DFT results

α-cristobalite SiO2(101) slab terminated by 2.4 Me3SiO and 2.4 OH groups per nm² of surface, surface Si atom (bonded to O and 2 C, and to C of the adsorbate; 1.3 Å below the adsorbate-free surface's top heavy atom) beside reacted NiCp2 (turned into C11H13Ni (with CH3 from the slab, on Si)), θ = 0.61 nm⁻² by r2SCAN on r2SCAN+rVV10 geometries (remark: one of several forms of this termination; other products may be lower) → Bader effective charge of silicon in the ground state 2.89 e, Bader charge on core-ionised Si, counting the hole's positive charge 2.14 e